formula; system; functional; remark; O 1s XPS binding energy shift (initial-state approximation) referenced to the mean of all O sites in the defect-free film [eV]; change in the atom's initial-state O 1s binding energy on introducing the defect [eV]
amorphous InGaZnO4; "O atom (bonded to 1 In, 1 Ga and 1 Zn; to 1 In, 1 Ga and 2 Zn without the defect; 2.72 Å from the defect) at interstitial H (charge +1; as a hydroxyl; nearest metals Zn at 2.5 Å, In at 2.6 Å, Ga at 3.0 Å, In at 3.0 Å and In at 3.2 Å)"; r²SCAN; "not checked against measurements; a learned potential made the glass; includes a lasting rearrangement of the glass; without the cell's charged background, about 0.2 eV higher per unit of positive charge; with the core hole its sign may differ"; -0.42; -0.54